Calculated properties

formula & system & functional & remark & result \\
\hline
Al-substituted Si dangling-bond center (two C and one N back-bond neighbors) near the interface of nitrided SiO2 with the (11-20) face of 4H-SiC & d = 0.7 Å into 4H-SiC from interface 2 & TASK & one site in one model; the same calculation in HSE06 missed its lab check & E_t − E_v (0/-1), 4H-SiC 2.94 eV \\
a Si vacancy near the interface of Al2O3 on 4H-SiC(0001) & 5.9 Å into the 4H-SiC from interface 1, the Si face, (0001), of 4H-SiC against Al2O3, at a site bonded to 4 C & TASK & one site in one model; the defect moves or rebonds away from this site; the same calculation in HSE06 missed its lab check & E_t − E_v (+2/+1), 4H-SiC 1.08 eV; E_t − E_v (+1/0), 4H-SiC 1.82 eV; E_t − E_v (0/-1), 4H-SiC 1.02 eV \\